Computed values

formula & space group & theory & mean atomic volume [Å³ per atom] \\
\hline
Zr2N & P-3m1 & HSE & 16.3 \\